Q: What does HISS give for hydrogen interstitial (H_i) in a-In-Ga-Zn-O with In:Ga:Zn = 5:1:3 (mean over samples) (remark: a learned potential made the glass; not checked against measurements)?
A: The +1/-1 charge-state transition level measured downward from the CBM (each charge at its preferred site, non-hydride configurations excluded at -1) is -0.83 eV.